[r²SCAN+SOC] LaPdGaAl₂ (Imm2): density of states within about 0.2 eV of the Fermi energy = 0.438 states/eV per atom
[DFT (PBEsol)] Co₃PdNi (Cmcm), (001) facet, 8.1 Å film: density of states within about 0.2 eV of the Fermi energy = 1.081 states/eV per atom, degree of spin polarisation around EF = -68.66 %, largest on-site spin moment = 1.883 μ_B
[DFT (r2SCAN)] Sr₅AgZn₄ (P4/mmm), (101) facet, 3.7 Å film: density of states within about 0.2 eV of the Fermi energy = 0.961 states/eV per atom
[DFT (PBEsol)] La4YIn5 (P4/mmm): density of states within about 0.2 eV of the Fermi energy = 0.597 states/eV per atom, Voigt–Reuss–Hill shear modulus = 21.04 GPa, Hill-averaged Young's modulus = 56.09 GPa, elastic constant C11 = 66.82 GPa, elastic constant C12 = 46.62 GPa, elastic constant C13 = 53.13 GPa